Computed values

A surface W atom (bonded to 10 W, and to O of the adsorbate; level with the adsorbate-free surface's top heavy atom; one of 4 alike) beside reacted O2 (split into 2 × O (on W)) on pristine W(110) (adsorbate coverage of 0.88 per nm²) was studied in RPBE ΔSCF on r2SCAN+rVV10 geometries (remark: its lab check passed, but had no case like this; other products may be lower), where its tungsten 4f7/2 electron binding energy below the Fermi level after calibration against a single experimental peak equals 31.41 eV and its ΔBE(W 4f7/2) vs. the substrate peak equals 0.02 eV.